Calculated properties

With AM05, we obtain for an Ag_Au center in La2AuGa7 (space group P-4m2) (1 in 4) (remark: doubtful: it includes the strain energy of another functional's geometry) a substitution energy E_sub of 0.57 eV.
Calculations on a S_O center (6-fold site) in K3NO3 (space group I4cm) (1 in 12) with DFT (PBEsol) yield a substitution energy E_sub of 0.66 eV.
Calculations on a Ge_Si center in CaRh2Si2 (space group I4/mmm) (1 in 10) with optB86b-vdW (remark: doubtful: it includes the strain energy of another functional's geometry) yield a substitution energy E_sub of 0.42 eV.
With DFT (r2SCAN), we obtain for a Pt_Zr center in zirconium(IV) oxide (ZrO2) (space group P4_2/nmc) (1 in 16) a substitution energy E_sub of 10.48 eV.
With DFT (PBEsol), we obtain for a Si_Ge center in C38-type manganese aluminum germanide (1 in 8) a substitution energy E_sub of -0.33 eV.
Calculations on a Ni_Rh center in ScRh2Si2 (space group I4/mmm) (1 in 10) with DFT (r2SCAN) yield a substitution energy E_sub of 0.92 eV.
Calculations on Sb substituting for Si in SrPd2GaSi (space group P4/nmm) (1 in 8) with DFT (r2SCAN) yield a substitution energy E_sub of -0.21 eV.
Calculations on a Pd_Se center (site 3 of 3) in hafnium triselenide (HfSe3) (space group P2_1/m) (1 in 24) with SevenNet-0 (machine-learned potential) (remark: doubtful: it includes the strain energy of another functional's geometry) yield a substitution energy E_sub of 1.59 eV.